Computed values

crystal  symmetry  case  expt.  method  remark  result
Ti3Ga  I4/mmm  +3% biaxial strain in the (001) plane, other dimensions held  -  r²SCAN-L  -  electronic DOS in a window of about ±0.2 eV centered on the Fermi energy 0.960 states/eV per atom; mean Fermi velocity ⟨vF⟩ 2.330 10⁵ m/s
NiCoSc6  #47  +2.4% strain along [010], no Poisson relaxation  -  PBEsol  -  electronic DOS in a window of about ±0.2 eV centered on the Fermi energy 1.481 states/eV per atom; spin polarization near the Fermi level 1.10 %; maximum spin magnetic moment on a single atom 0.266 Bohr magnetons; strain-induced change in total energy 4.061 meV atom⁻¹; tension-positive uniaxial stress 2.905 GPa
AlNi4Ca4  #12  +1.5% equibiaxial strain in (010)  -  LDA  doubtful  electronic DOS in a window of about ±0.2 eV centered on the Fermi energy 0.548 states/eV per atom
WC-type NbN  #187  applied [11-20]–[1-100] shear of +3%  -  HSE06  -  electronic DOS in a window of about ±0.2 eV centered on the Fermi energy 0.026 states/eV per atom
AlMn  #221  -  AlMn (τ, P4/mmm): ordered moment 1.94 μB (for Mn)  HSE06  -  electronic DOS in a window of about ±0.2 eV centered on the Fermi energy 0.297 states/eV per atom; spin polarization near the Fermi level -44.00 %; maximum spin magnetic moment on a single atom 3.738 Bohr magnetons
AgZrMg2  #139  -  -  PBEsol  -  electronic DOS in a window of about ±0.2 eV centered on the Fermi energy 0.467 states/eV per atom
LaYSbBi  R3m  -  -  r²SCAN+D3(BJ)-ATM+SOC  -  electronic DOS in a window of about ±0.2 eV centered on the Fermi energy 0.135 states/eV per atom
Mg4PdHg2  R-3m  on the lattice of Mg4PdZn2  -  PBEsol  -  electronic DOS in a window of about ±0.2 eV centered on the Fermi energy 0.288 states/eV per atom